C (Fd-3m), Tl replacing C at the coherent twin interface with (111) twin plane, charge -1 / r²SCAN / Bader charge of Tl (on the site nearest the fault plane) 0.92 e / distance from Tl to its nearest atom (on the site nearest the fault plane) 1.923 Å / Bader charge of Tl (far from the fault) 0.94 e / distance from Tl to its nearest atom (far from the fault) 1.928 Å
an extra Tl atom in hydrogenated amorphous silicon carbonitride (SiCN:H) with 39% H, charge +3, mean over cells' lowest sites / r²SCAN (remark: the glass is a bond-switching model) / Bader charge of Tl 0.77 e / net spin moment 0 μB
SiC (P63mc), thallium substituting for silicon at a double Shockley-type stacking fault on (0001), (6,2) in Zhdanov notation,, 4H polytype, Zhdanov numbers counted towards the Si face, charge -1 / r2SCAN (VASP) / Bader charge of Tl (on the site nearest the fault plane) 0.8 e / shortest Tl-C distance (on the site nearest the fault plane) 2.162 Å / displacement of Tl off its site (on the site nearest the fault plane) 0.01 Å / Bader charge of Tl (far from the fault) 0.8 e / shortest Tl-C distance (far from the fault) 2.163 Å / displacement of Tl off its site (far from the fault) 0.01 Å
Ge (Fd-3m), Tl substituting for Ge at an extrinsic stacking fault (ESF) on (111), charge -1 / r2SCAN (VASP) / Bader charge of Tl (on the site nearest the fault plane) 0.0 e / shortest Tl-Ge distance (on the site nearest the fault plane) 2.581 Å / displacement of Tl off its site (on the site nearest the fault plane) 0.00 Å / Bader charge of Tl (far from the fault) 0.0 e / shortest Tl-Ge distance (far from the fault) 2.583 Å / displacement of Tl off its site (far from the fault) 0.00 Å
indium phosphide (InP) (F-43m), Tl replacing In at the coherent twin interface with (111) twin plane, a rotation twin, charge 0 / r2SCAN (VASP) / Bader charge of Tl (on the site nearest the fault plane) 0.5 e / shortest Tl-P distance (on the site nearest the fault plane) 2.609 Å / displacement of Tl off its site (on the site nearest the fault plane) 0.00 Å / Bader charge of Tl (far from the fault) 0.5 e / shortest Tl-P distance (far from the fault) 2.606 Å / displacement of Tl off its site (far from the fault) 0.00 Å
Tl_i in a-SiN:H ([H] = 20 at.%), charge 0, mean over cells' lowest sites / r²SCAN (remark: the glass is a bond-switching model; the guest binds to a flaw of the glass in some cells) / Bader charge of Tl 0.36 e / net spin moment 1 μB